[HISS] O-deficient site (V_O) with added H close to the a-Al₂O₃/a-SiO₂ interface, 0.5 Å deep in a-SiO₂, measured from interface 1 (remark: one site in one model; a metastable level in HSE06; the defect moves or rebonds away from this site; includes a wider rearrangement of the stack; the same calculation in HSE06 missed its lab check): (0/-1) charge transition level above the VBM of amorphous Al₂O₃ = 4.47 eV
[hybrid DFT (HSE06)] V_As near the Al₂O₃/As-terminated In₀.₅Ga₀.₅As(001) interface, site 6.8 Å inside In₀.₅Ga₀.₅As from interface 1, where the upper (001) face of In₀.₅Ga₀.₅As, terminated by As, meets Al₂O₃, with 2 Ga and 2 In nearest neighbours (remark: one site in one model; one charge is only metastable; this method missed its lab check): (+2/+1) charge transition level above the VBM of amorphous Al₂O₃ = 3.51 eV, E_CBM(a-Al₂O₃) − ε(+2/+1) = 1.92 eV, Et − Ev (+1/0), In₀.₅Ga₀.₅As = 0.77 eV, (+1/0) charge transition level below the CBM of In₀.₅Ga₀.₅As = -0.25 eV, (+1/0) charge transition level above the VBM of amorphous Al₂O₃ = 4.83 eV, E_CBM(a-Al₂O₃) − ε(+1/0) = 0.61 eV